crystal; space group; system; functional; energy of formation [eV]
YPd₆Cu₆; #12; neutral boron interstitial defect (Bᵢ), 26-atom cell, from the pure elements; r2SCAN+D3(BJ); 0.59